DFT results

Within PBEsol, LiC [Immm, orthorhombic] is found to have a formation energy from the elements of 0.05 eV atom⁻¹. Measurements on it find a formation enthalpy of -59.5 kJ/mol for Li2C2 (orthorhombic, 298.15 K).
GeSiCSn [Pmm2] was studied in PBE, where its formation energy from the elements equals 0.44 eV atom⁻¹.
Within PBE, Lu2Fe12P7 [P-6] is found to have a formation energy from the elements of -0.74 eV atom⁻¹.
Zr2SeTe3 [P3m1, trigonal] was studied in r2SCAN (remark: doubtful: it includes the strain energy of another functional's geometry), where its formation energy from the elements equals -1.06 eV atom⁻¹.
Within PET-OMat-S (machine-learned potential), Hf2Ta [P-3m1, trigonal] is found to have a formation energy from the elements of 0.15 eV atom⁻¹.
Within PBE+U, Mg3GdNi8 [R3m, rhombohedral] is found to have a formation energy from the elements of -0.28 eV atom⁻¹.
BaIr2B2 [I4/mmm, tetragonal] was studied in RPBE (remark: doubtful: it includes the strain energy of another functional's geometry), where its formation energy from the elements equals -0.55 eV atom⁻¹.
Within MACE-MPA-0 (machine-learned potential), Mn3Fe3Sn2 [P-6m2, hexagonal] is found to have a formation energy from the elements of 0.08 eV atom⁻¹.
Within RPBE, Nb2O5 [Pbam, orthorhombic] (remark: doubtful: it includes the strain energy of another functional's geometry) is found to have a formation energy from the elements of -2.53 eV atom⁻¹. In experiments on Nb2O5 (phase not stated), the formation enthalpy is -1900.8 kJ/mol (298 K).
In5PAs4 [I-4m2, tetragonal] was studied in r2SCAN, where its formation energy from the elements equals -0.38 eV atom⁻¹.
Zn2Ge3Cu3O8 [P4mm, tetragonal] was studied in rev-vdW-DF2, where its formation energy from the elements equals -0.92 eV atom⁻¹.
AuCuIn2O4 [C2/m] was studied in PBEsol, where its formation energy from the elements equals -1.11 eV atom⁻¹.